DFT results

Within r2SCAN ΔSCF on r2SCAN+rVV10 geometries, a surface Co atom (bonded to 7 Si, and to I of the adsorbate; 0.5 Å below the adsorbate-free surface's top heavy atom; one of 2 alike) beside intact adsorbed TiI4 on clean Si-Co-Si trilayer-terminated CoSi2(111) (surface coverage 0.91 nm⁻²) (remark: its lab check passed, but had no case like this; partly dissociated, with a bond stretched by over 18%; its calibration, in a metal, may not carry over; at best metastable, as a reacted form is lower) is found to have a core-level Co 2p3/2 binding energy (from the Fermi level, calibrated to one measured line) of 778.33 eV.
A surface Co atom (bonded to 2 H and 9 Co; 0.1 Å above the adsorbate-free surface's top heavy atom) beside the adsorbed product of the step H2 → H* + H* (H2 dissociates at a bond to H) on Co(0001) (clean surface) (surface coverage 1.19 nm⁻²) was studied in r2SCAN ΔSCF on r2SCAN+rVV10 geometries (remark: its calibration, in a metal, may not carry over; the product may have lower forms; about the mean of a spin-split line), where its core-level Co 2p3/2 binding energy (from the Fermi level, calibrated to one measured line) equals 778.37 eV.
A Co atom (bonded to 4 C and Co) of intact adsorbed dicobalt hexacarbonyl tert-butylacetylene on clean NiSi(010) (Pnma setting, b the shortest axis) (surface coverage 0.44 nm⁻²) was studied in RPBE ΔSCF on r2SCAN+rVV10 geometries (remark: its lab check passed, but had no case like this; the thin slab distorts; the surface is metastable, as it has a lower form; partly dissociated, with a bond stretched by over 18%; its calibration, in a metal, may not carry over; a bond of the surface opens; less sure for a transition metal in a compound), where its core-level Co 2p3/2 binding energy (from the Fermi level, calibrated to one measured line) equals 779.78 eV.
A Co atom (bonded to 5 C and Co, and to Al of the surface) of intact adsorbed dicobalt hexacarbonyl tert-butylacetylene on bare α-Al2O3(0001) (coverage 0.73 per nm²) was studied in r2SCAN ΔSCF on r2SCAN+rVV10 geometries (remark: its lab check passed, but had no case like this; its calibration, in a metal, may not carry over; a bond of the surface opens; less sure, as electrons probably drifted into a level that the hole pulls down; less sure for a transition metal in a compound), where its core-level Co 2p3/2 binding energy (from the vacuum level of the adsorbate-free surface, calibrated to one measured line) equals 786.96 eV.